Calculated properties

Within HSE06, a Zr atom (bonded to 6 O at 1.94 to 2.49 Å; 2.6 Å from the defect's centre; 0.5 Å into the amorphous ZrO2 from the interface) at an O vacancy (charge +2; 2.0 Å into the amorphous Al2O3 from the interface) in a stack of amorphous ZrO2 on amorphous Al2O3 (remark: one small model of the interface; includes a wider rearrangement of the stack) is found to have an intrinsic-atomic-orbital (IAO) charge of Zr (ground state) of 1.66 e.